1. Cr8Co in No. 139, -2.4% uniaxial strain parallel to [100]: PBEsol+DMFT largest lasting magnetic moment of any d shell in the paramagnetic regime 0.746 μ_B, maximum equal-time d-shell moment 1.955 μ_B, effective mass enhancement 1.580
2. ScHf2Fe9 in No. 166: PBEsol+DMFT largest lasting magnetic moment of any d shell in the paramagnetic regime 1.175 μ_B, maximum equal-time d-shell moment 2.075 μ_B, effective mass enhancement 2.224
3. WMoPAs3 in No. 8: PBEsol+DMFT largest lasting magnetic moment of any d shell in the paramagnetic regime 0.042 μ_B, maximum equal-time d-shell moment 1.737 μ_B, effective mass enhancement 1.046
4. CoPd2Ni6 in No. 12: PBEsol+DMFT largest lasting magnetic moment of any d shell in the paramagnetic regime 1.614 μ_B, maximum equal-time d-shell moment 1.879 μ_B, effective mass enhancement 3.143